LaHgHfBi3 (P21/m)
functional: DFT-r2SCAN
calculated density: 10.75 g cm⁻³
mean nearest-neighbour (NN) spacing: 3.039 angstrom
unit-cell parameter a: 8.436 angstrom
unit cell dimension b: 4.335 angstrom
unit-cell parameter c: 9.968 angstrom
conventional unit cell angle β: 104.0 degrees

orthorhombic SrCuZn2Sn (No. 44)
functional: DFT-r2SCAN
calculated density: 6.346 g cm⁻³
mean nearest-neighbour (NN) spacing: 2.682 angstrom
unit-cell parameter a: 4.342 angstrom
unit cell dimension b: 4.365 angstrom
unit-cell parameter c: 11.06 angstrom
mean Cu-site bond distance (CN = 5): 2.568 angstrom

SiC3O8 (C2)
functional: DFT-PBEsol
calculated density: 3.067 g cm⁻³
mean nearest-neighbour (NN) spacing: 1.394 angstrom
unit-cell parameter a: 5.933 angstrom
unit cell dimension b: 5.908 angstrom
unit-cell parameter c: 5.934 angstrom
conventional unit cell angle β: 90.34 degrees

orthorhombic Mg3SeO2 (No. 36)
functional: DFT-r2SCAN
calculated density: 3.359 g cm⁻³
mean nearest-neighbour (NN) spacing: 2.074 angstrom
unit-cell parameter a: 10.85 angstrom
unit cell dimension b: 6.056 angstrom
unit-cell parameter c: 5.532 angstrom
mean nearest-neighbour (NN) distance of selenium for a coordination number of 4: 2.623 angstrom

cubic BaSrCdMoO6 (No. 216)
functional: DFT-r2SCAN
calculated density: 6.189 g cm⁻³
mean nearest-neighbour (NN) spacing: 2.147 angstrom
unit-cell parameter a: 8.282 angstrom
mean Cd-site bond distance (CN = 6): 2.231 angstrom

ZrV3B8 (P6/mmm)
functional: DFT-r2SCAN
calculated density: 5.470 g cm⁻³
mean nearest-neighbour (NN) spacing: 1.951 angstrom
unit-cell parameter a: 3.031 angstrom
unit-cell parameter c: 12.61 angstrom
mean Zr-site bond distance (CN = 12): 2.521 angstrom

rhombohedral SrSn2Sb2 (No. 166)
functional: DFT-r2SCAN
calculated density: 4.909 g cm⁻³
mean nearest-neighbour (NN) spacing: 3.045 angstrom
unit-cell parameter a: 4.440 angstrom
unit-cell parameter c: 33.80 angstrom
mean Sn-site bond distance (CN = 4): 3.214 angstrom

tetragonal SrCuNiP2 (No. 119)
functional: DFT-r2SCAN
calculated density: 5.703 g cm⁻³
mean nearest-neighbour (NN) spacing: 2.502 angstrom
unit-cell parameter a: 4.043 angstrom
unit-cell parameter c: 9.685 angstrom
mean Sr-site bond distance (CN = 16): 3.131 angstrom

Mg3PI3 (Pm)
functional: DFT-r2SCAN
calculated density: 3.314 g cm⁻³
mean nearest-neighbour (NN) spacing: 2.610 angstrom
unit-cell parameter a: 7.205 angstrom
unit cell dimension b: 4.386 angstrom
unit-cell parameter c: 7.684 angstrom
conventional unit cell angle β: 90.10 degrees

orthorhombic Co2Ni3Ru3 (No. 71)
functional: DFT-r2SCAN
calculated density: 10.49 g cm⁻³
mean nearest-neighbour (NN) spacing: 2.512 angstrom
unit-cell parameter a: 3.630 angstrom
unit cell dimension b: 3.646 angstrom
unit-cell parameter c: 14.28 angstrom
mean nearest-neighbour (NN) distance of nickel for a coordination number of 12: 2.562 angstrom

K2H2I3Br (P3m1)
functional: DFT-r2SCAN
calculated density: 2.580 g cm⁻³
mean nearest-neighbour (NN) spacing: 2.234 angstrom
unit-cell parameter a: 5.370 angstrom
unit-cell parameter c: 13.94 angstrom
mean nearest-neighbor distance dNN(Br): 1.642 angstrom
mean nearest-neighbor distance dNN(I): 1.930 angstrom

monoclinic Mg5CdS6 (No. 12)
functional: DFT-HSE06
calculated density: 3.272 g cm⁻³
mean nearest-neighbour (NN) spacing: 2.588 angstrom
unit-cell parameter a: 6.425 angstrom
unit cell dimension b: 11.12 angstrom
unit-cell parameter c: 6.423 angstrom
conventional unit cell angle β: 109.5 degrees

monoclinic CaTl2Br4 (No. 12)
functional: DFT-PBEsol
calculated density: 5.485 g cm⁻³
mean nearest-neighbour (NN) spacing: 2.969 angstrom
unit-cell parameter a: 13.95 angstrom
unit cell dimension b: 4.208 angstrom
unit-cell parameter c: 9.033 angstrom
conventional unit cell angle β: 118.7 degrees

tetragonal Ga3PAs2 (No. 139)
functional: DFT-r2SCAN
calculated density: 5.939 g cm⁻³
mean nearest-neighbour (NN) spacing: 2.582 angstrom
unit-cell parameter a: 3.718 angstrom
unit-cell parameter c: 15.78 angstrom
mean Ga-site bond distance (CN = 6): 2.630 angstrom

rhombohedral PbP2Te4 (No. 166)
functional: r2SCAN+rVV10
calculated density: 6.606 g cm⁻³
mean nearest-neighbour (NN) spacing: 2.861 angstrom
unit-cell parameter a: 4.075 angstrom
unit-cell parameter c: 40.88 angstrom
mean P-site bond distance (CN = 6): 2.832 angstrom

tetragonal Cr5Ru3 (No. 123)
functional: DFT-r2SCAN
calculated density: 9.505 g cm⁻³
mean nearest-neighbour (NN) spacing: 2.462 angstrom
unit-cell parameter a: 2.870 angstrom
unit-cell parameter c: 11.95 angstrom
mean radius of the first coordination shell around the chromium site: 2.651 angstrom

Ca2AsPS6 (R3)
functional: HSE06+D3
calculated density: 2.504 g cm⁻³
mean nearest-neighbour (NN) spacing: 2.238 angstrom
unit-cell parameter a: 6.568 angstrom
unit-cell parameter c: 20.15 angstrom
mean nearest-neighbour (NN) distance of phosphorus for a coordination number of 4: 2.090 angstrom
mean nearest-neighbour (NN) distance of arsenic for a coordination number of 4: 2.191 angstrom

tetragonal W2SnP (No. 99)
functional: DFT-r2SCAN
calculated density: 12.94 g cm⁻³
mean nearest-neighbour (NN) spacing: 2.592 angstrom
unit-cell parameter a: 3.229 angstrom
unit-cell parameter c: 6.366 angstrom
mean Sn-site bond distance (CN = 9): 2.961 angstrom

tetragonal SrAg2PbS4 (No. 121)
functional: DFT-PBEsol
calculated density: 5.838 g cm⁻³
mean nearest-neighbour (NN) spacing: 2.576 angstrom
unit-cell parameter a: 6.889 angstrom
unit-cell parameter c: 7.657 angstrom
mean Pb-site bond distance (CN = 4): 2.839 angstrom

WTi5C6 (P-6m2)
functional: DFT-PBEsol
calculated density: 6.560 g cm⁻³
mean nearest-neighbour (NN) spacing: 2.168 angstrom
unit-cell parameter a: 2.977 angstrom
unit-cell parameter c: 16.33 angstrom
mean Ti-site bond distance (CN = 6): 2.197 angstrom

orthorhombic Hf2NiAl (No. 25)
functional: DFT-r2SCAN
calculated density: 10.55 g cm⁻³
mean nearest-neighbour (NN) spacing: 2.688 angstrom
unit-cell parameter a: 3.279 angstrom
unit cell dimension b: 4.492 angstrom
unit-cell parameter c: 4.728 angstrom
mean radius of the first coordination shell around the hafnium site: 2.943 angstrom

monoclinic NaNbOCl4 (No. 5)
functional: rVV10
calculated density: 2.830 g cm⁻³
mean nearest-neighbour (NN) spacing: 2.307 angstrom
unit-cell parameter a: 12.48 angstrom
unit cell dimension b: 3.961 angstrom
unit-cell parameter c: 6.873 angstrom
conventional unit cell angle β: 109.0 degrees

KNaBa2Br6 (R3)
functional: DFT-HSE06
calculated density: 3.363 g cm⁻³
mean nearest-neighbour (NN) spacing: 3.108 angstrom
unit-cell parameter a: 8.079 angstrom
unit-cell parameter c: 21.39 angstrom
mean Ba-site bond distance (CN = 6): 3.232 angstrom

orthorhombic magnesium hafnate (MgHfO3) (No. 63)
functional: DFT-r2SCAN
calculated density: 7.529 g cm⁻³
mean nearest-neighbour (NN) spacing: 2.065 angstrom
unit-cell parameter a: 3.026 angstrom
unit cell dimension b: 9.707 angstrom
unit-cell parameter c: 7.532 angstrom
mean nearest-neighbour (NN) distance of magnesium for a coordination number of 8: 2.352 angstrom

ScAsO4 (Cmmm)
functional: DFT-r2SCAN
calculated density: 4.798 g cm⁻³
mean nearest-neighbour (NN) spacing: 1.869 angstrom
unit-cell parameter a: 6.388 angstrom
unit cell dimension b: 6.740 angstrom
unit-cell parameter c: 2.956 angstrom
mean As-site bond distance (CN = 6): 1.867 angstrom

AgSn (I41/amd)
functional: DFT-PBEsol
calculated density: 8.985 g cm⁻³
mean nearest-neighbour (NN) spacing: 3.041 angstrom
unit-cell parameter a: 4.300 angstrom
unit-cell parameter c: 9.059 angstrom
mean Sn-site bond distance (CN = 12): 3.095 angstrom

monoclinic LaYTl2Te3S (No. 6)
functional: DFT-r2SCAN
calculated density: 6.256 g cm⁻³
mean nearest-neighbour (NN) spacing: 3.061 angstrom
unit-cell parameter a: 7.725 angstrom
unit cell dimension b: 4.436 angstrom
unit-cell parameter c: 8.486 angstrom
conventional unit cell angle β: 106.3 degrees

monoclinic InAl2Se3 (No. 12)
functional: r2SCAN+D3(BJ)
calculated density: 4.205 g cm⁻³
mean nearest-neighbour (NN) spacing: 2.463 angstrom
unit-cell parameter a: 17.47 angstrom
unit cell dimension b: 3.802 angstrom
unit-cell parameter c: 9.963 angstrom
conventional unit cell angle β: 104.4 degrees

orthorhombic ZnTaPt2 (No. 25)
functional: DFT-r2SCAN
calculated density: 17.04 g cm⁻³
mean nearest-neighbour (NN) spacing: 2.725 angstrom
unit-cell parameter a: 2.774 angstrom
unit cell dimension b: 4.618 angstrom
unit-cell parameter c: 4.842 angstrom
mean Zn-site bond distance (CN = 12): 2.799 angstrom

tetragonal HfRu2Ti (No. 123)
functional: DFT-r2SCAN
calculated density: 11.35 g cm⁻³
mean nearest-neighbour (NN) spacing: 2.731 angstrom
unit-cell parameter a: 4.452 angstrom
unit-cell parameter c: 3.164 angstrom
mean Ti-site bond distance (CN = 8): 2.731 angstrom

rhombohedral LaAuCuGa (No. 160)
functional: DFT-r2SCAN
calculated density: 9.235 g cm⁻³
mean nearest-neighbour (NN) spacing: 2.712 angstrom
unit-cell parameter a: 4.389 angstrom
mean Au-site bond distance (CN = 7): 2.810 angstrom

Zr2AuAg (P4/mmm)
functional: DFT-PBEsol
calculated density: 10.64 g cm⁻³
mean nearest-neighbour (NN) spacing: 2.964 angstrom
unit-cell parameter a: 3.042 angstrom
unit-cell parameter c: 8.223 angstrom
mean Ag-site bond distance (CN = 12): 3.013 angstrom